Computed values

Zn$_{3}$AsI$_{3}$ (space group Pmm2), (100) surface plane by r2SCAN+rVV10 => E$_{surf}$ 0.35 J m⁻²
Ca4Nd2Pb2CO (space group P4/mmm), (001) surface by r²SCAN => E$_{surf}$ 0.93 J m⁻²
triclinic nickel metavanadate, (010) surface plane by r2SCAN+U => E$_{surf}$ 0.52 J m⁻²
Y4Co3Ga16 (space group P4/mmm), (001) surface, no spin by r²SCAN => E$_{surf}$ 1.12 J m⁻²
SiCO$_{4}$ (space group I-4), (001) surface plane by r2SCAN+rVV10 (remark: may be polar) => E$_{surf}$ 1.14 J m⁻²
TaW$_{2}$Si$_{6}$ (tantalum tungsten silicide) (space group I4/mmm), (001) surface plane by r²SCAN => E$_{surf}$ 2.47 J m⁻²
HfTaNi intermetallic (space group P4/mbm), (112) surface plane, no spin by r²SCAN => E$_{surf}$ 2.44 J m⁻²
AuVO$_{3}$ (gold vanadium oxide) (space group Fmmm), (010) surface plane by r²SCAN => E$_{surf}$ 0.15 J m⁻²
Rb2Sn2S3 (space group I213), (301) surface by r2SCAN+rVV10 => E$_{surf}$ 0.26 J m⁻²
cubic tantalum monocarbide, (100) surface plane by r²SCAN => E$_{surf}$ 1.68 J m⁻² [experiment: TaC (phase not stated): mean surface energy 1.29 J/m² (1373 K)]
Ga$_{12}$ZnRb$_{4}$Sb$_{4}$P$_{6}$ (space group I-43m), (100) surface plane by r²SCAN => E$_{surf}$ 0.65 J m⁻²
Ag$_{2}$Mg$_{5}$Cd$_{3}$I$_{18}$ (silver magnesium cadmium iodide) (space group P1), (1-11) surface plane by r2SCAN+rVV10 => E$_{surf}$ 0.20 J m⁻²
Ba$_{2}$AuP (barium gold phosphide) (space group Fm-3m), (111) surface plane by r2SCAN+rVV10 (remark: may be polar) => E$_{surf}$ 0.75 J m⁻²
Na$_{2}$AgSb$_{2}$ (sodium silver antimonide) (space group C2/m), (10-1) surface plane by r2SCAN+rVV10 => E$_{surf}$ 0.45 J m⁻²
Be$_{2}$PoSe (space group I-42d), (112) surface plane by r²SCAN => E$_{surf}$ 0.56 J m⁻²
silicon dioxide (space group Cc), (112) surface plane by GGA-PBEsol (remark: may be polar) => E$_{surf}$ 1.67 J m⁻² [experiment: SiO2 (phase not stated): mean surface energy 0.307 J/m² (silica)]
Cr$_{2}$Ni$_{2}$Ge$_{2}$O$_{9}$ (space group P-3c1), (10-12) surface plane by r²SCAN => E$_{surf}$ 1.79 J m⁻²
Co6NiCuB4 (space group Pm), (11-1) surface by r²SCAN => E$_{surf}$ 2.70 J m⁻²
SrNiH$_{3}$ (strontium nickel hydride) (space group Pm-3m), (110) surface plane, no spin by r²SCAN => E$_{surf}$ 0.68 J m⁻²
CuPd$_{2}$O$_{3}$ (copper palladium oxide) (space group Cccm), (111) surface plane by r2SCAN+rVV10 => E$_{surf}$ 1.62 J m⁻²
LiNi$_{2}$Al intermetallic (space group Fm-3m), (110) surface plane by r²SCAN => E$_{surf}$ 1.62 J m⁻²
Ta$_{2}$Fe$_{2}$SnTe (tantalum iron tin telluride) (space group P-4m2), (102) surface plane, no spin by r2SCAN+rVV10 (remark: may be polar) => E$_{surf}$ 2.51 J m⁻²
FeZn$_{3}$ intermetallic (space group P6$_{3}$/mmc), (10-10) surface plane by r²SCAN => E$_{surf}$ 1.11 J m⁻²
NiPb$_{2}$TeO$_{6}$ (space group C2/m), (001) surface plane by r²SCAN => E$_{surf}$ 0.68 J m⁻²